First-principles data

Mg3La2Zn3 [R3m], neutral Zn vacancy (site 1 of 3), 32-atom cell / HSE06 / density of states N(E) averaged over approximately EF ± 0.4 eV: 0.373 states/eV per atom
orthorhombic SiSe2 [Ibam], W substituting for Si, 1 in 16 / HSE06+D3(BJ) (remark: doubtful: it includes the strain energy of another functional's geometry) / energy of substitution: 2.82 eV